Simulation summary

H_i point defect near the interface of a-Al2O3 on a-InGa3Zn2O8, 1.9 Å from interface 1 in a-Al2O3, bonded to 1 O for q = +1 and to 1 Ga for q = -1 / DFT (r2SCAN) (remark: one site in one model; one charge is only metastable; its depth differs with its charge; the same calculation in HSE06 missed its lab check) / Fermi level above the amorphous InGa3Zn2O8 VBM at which charge states +1 and -1 have equal formation energy: 2.58 eV
O vacancy near the amorphous HfO2/amorphous InGa3Zn2O8 interface, z = 2.0 Å into a-HfO2 (z = 0 at interface 2), bonding neighbors: 3 Hf / TASK (remark: one site in one model; one charge is only metastable; not converged with the cell's size; a lower structure may be missing; the same calculation in HSE06 missed its lab check) / Fermi level above the amorphous InGa3Zn2O8 VBM at which charge states +2 and +1 have equal formation energy: 3.37 eV